compound, symmetry, experiment, theory, remark, formation energy from the elements [eV atom⁻¹]
BaB₂VO₆, "R3̄, no. 148", -, PBE+U, -, -2.92
NbTaNa₂O₆, "R3̄, no. 148", -, r²SCAN, doubtful: it includes the strain energy of another functional's geometry, -2.85
NiCoLi₂O₄, "C2/m, no. 12", -, PBEsol, -, -1.48
TlI, "F4̄3m, no. 216", "TlI (Cmcm): formation enthalpy = -29.6 kcal/mol (single crystal, 298 K)", r²SCAN, doubtful: it includes the strain energy of another functional's geometry, -0.72
MoZr₃Ta₂C₆, "P3m1, no. 156", -, r²SCAN, -, -0.79
PtHfS₂Se₂, "P3̄m1, no. 164", -, rev-vdW-DF2, -, -1.04
CrLaSi₂O₇, "Cmme, no. 67", -, PBE+U, -, -3.14
GaInN₂, "P3m1, no. 156", -, r²SCAN, doubtful: it includes the strain energy of another functional's geometry, -0.28